{"formula": "Ba8Au4AsP3", "sg": "Pm-3m", "case": "temperature: 600, bands: hse06, carriers: holes, doping: 19", "xc": "perturbation theory (r2SCAN)", "electronic dielectric constant supplied to AMSET": 15.1}
{"formula": "AgScSe2", "sg": "R3m", "case": "temperature: 300, bands: hse06, carriers: holes, doping: 19", "xc": "perturbation theory (r2SCAN)", "electronic dielectric constant supplied to AMSET": 8.4}
{"formula": "O1-nickel dioxide", "sg": "P-3m1", "xc": "perturbation theory (r2SCAN+U)", "electronic dielectric constant supplied to AMSET": 9.8}
{"formula": "Ag2HgSiTe4", "sg": "Pc", "xc": "perturbation theory (r2SCAN)", "electronic dielectric constant supplied to AMSET": 10.1}
{"formula": "SnGeSeS", "sg": "P21/m", "xc": "perturbation theory (r2SCAN)", "electronic dielectric constant supplied to AMSET": 12.8}
{"formula": "Tl2ZnSiTe4", "sg": "I-42m", "case": "temperature: 600, bands: hse06, carriers: holes, doping: 19", "xc": "perturbation theory (r2SCAN)", "electronic dielectric constant supplied to AMSET": 10.5}
{"formula": "Ag4MgCdGe2Te8", "sg": "P-4", "case": "temperature: 900, bands: hse06, carriers: holes, doping: 19", "xc": "perturbation theory (r2SCAN)", "electronic dielectric constant supplied to AMSET": 10.7}
{"formula": "BaMg2BiSb", "sg": "P3m1", "case": "temperature: 300, bands: hse06, carriers: electrons, doping: 19", "xc": "perturbation theory (r2SCAN)", "electronic dielectric constant supplied to AMSET": 9.6}
{"formula": "zirconium dibromide", "sg": "P63/mmc", "case": "temperature: 900, bands: hse06, carriers: holes, doping: 19", "xc": "perturbation theory (r2SCAN)", "electronic dielectric constant supplied to AMSET": 9.2}
{"formula": "AgZnAuSiTe4", "sg": "I-4", "case": "temperature: 300, bands: hse06, carriers: electrons, doping: 19", "xc": "perturbation theory (r2SCAN)", "electronic dielectric constant supplied to AMSET": 11.1}
{"formula": "Sn3TeSe2", "sg": "P21/c", "case": "temperature: 600, bands: hse06, carriers: electrons, doping: 19", "xc": "perturbation theory (r2SCAN)", "electronic dielectric constant supplied to AMSET": 16.7}
{"formula": "actinium phosphide", "sg": "Fm-3m", "case": "temperature: 300, bands: hse06, carriers: electrons, doping: 19", "xc": "perturbation theory (r2SCAN)", "electronic dielectric constant supplied to AMSET": 13.1}
{"formula": "LaY3Rh3PtSbTe3", "sg": "Amm2", "case": "temperature: 600, bands: hse06, carriers: holes, doping: 19", "xc": "perturbation theory (r2SCAN)", "electronic dielectric constant supplied to AMSET": 16.8}
{"formula": "Ba2AuP", "sg": "I41/amd", "xc": "perturbation theory (r2SCAN)", "electronic dielectric constant supplied to AMSET": 9.6}
{"formula": "TlCuO", "sg": "I4/m", "xc": "perturbation theory (r2SCAN+U)", "electronic dielectric constant supplied to AMSET": 7.0}
{"formula": "antimony telluride", "sg": "C2/m", "xc": "perturbation theory (r2SCAN)", "electronic dielectric constant supplied to AMSET": 27.8}